Calculated properties

## orthorhombic SnGeTe4 (#65)
DFT (PBE) results
mean density of states in a window of roughly ±0.2 eV centred on EF: 0.888 states/eV per atom

## NbWS4 (Cm), +2.4% uniaxial strain along [001], other dimensions held
vdW-DF-C09 results
mean density of states in a window of roughly ±0.2 eV centred on EF: 0.450 states/eV per atom

## HfTaN2 (P4/nmm)
DFT (PBE) results
mean density of states in a window of roughly ±0.2 eV centred on EF: 0.360 states/eV per atom

## monoclinic Ni2GeSi (#4)
vdW-DF-cx results
mean density of states in a window of roughly ±0.2 eV centred on EF: 0.357 states/eV per atom

## orthorhombic intermetallic AgCuHg (#74)
DFT-LDA results
mean density of states in a window of roughly ±0.2 eV centred on EF: 0.303 states/eV per atom

## CrMoN2 (P-3m1), +2.4% biaxial strain in the (0001) plane, other dimensions held
WC results
remark: doubtful
mean density of states in a window of roughly ±0.2 eV centred on EF: 0.735 states/eV per atom
mean Fermi speed: 4.037 10⁵ m/s

## rhombohedral Hf4CN3 (#166), +3% uniaxial deformation along [0001]
DFT (PBE) results
mean density of states in a window of roughly ±0.2 eV centred on EF: 0.268 states/eV per atom

## trigonal Ge2SbAuTe5 (#156), +2% (0001) biaxial strain
rev-vdW-DF2 results
mean density of states in a window of roughly ±0.2 eV centred on EF: 0.608 states/eV per atom
strain energy: 4.782 meV per atom

## orthorhombic intermetallic ZrTa (#65)
DFT (PBE) results
mean density of states in a window of roughly ±0.2 eV centred on EF: 1.614 states/eV per atom
mean Fermi speed: 4.404 10⁵ m/s

## hexagonal SbNbTe4 (#187), pressure: 4 GPa
optB88-vdW results
mean density of states in a window of roughly ±0.2 eV centred on EF: 0.796 states/eV per atom

## HfCo3B2 (P6/mmm)
WC results
remark: doubtful
mean density of states in a window of roughly ±0.2 eV centred on EF: 0.419 states/eV per atom

## L11 PtPd, -2% (0001) biaxial strain
MS2 results
mean density of states in a window of roughly ±0.2 eV centred on EF: 1.620 states/eV per atom
mean Fermi speed: 3.759 10⁵ m/s
strain energy: 14.26 meV per atom
mean biaxial stress (tension positive): -8.064 GPa

## tetragonal barium tantalum ruthenium oxide Ba2TaRuO6 (#123)
DFT (PBEsol) results
mean density of states in a window of roughly ±0.2 eV centred on EF: 0.335 states/eV per atom
spin polarization P close to the Fermi level: -19.26 %
maximum local spin moment: 0.481 μ_B

## monoclinic HfWSe2Te2 (#10)
r2SCAN meta-GGA results
mean density of states in a window of roughly ±0.2 eV centred on EF: 0.546 states/eV per atom

## MnSe (P63/mmc), at 8 GPa
DFT (PBEsol) results
remark: not the ground state
mean density of states in a window of roughly ±0.2 eV centred on EF: 0.842 states/eV per atom
mean Fermi speed: 2.950 10⁵ m/s
spin polarization P close to the Fermi level: -37.88 %
maximum local spin moment: 2.858 μ_B

## orthorhombic intermetallic Ni2GaBi (#26), +2.4% uniaxial deformation along [001]
r2SCAN+rVV10 results
mean density of states in a window of roughly ±0.2 eV centred on EF: 0.330 states/eV per atom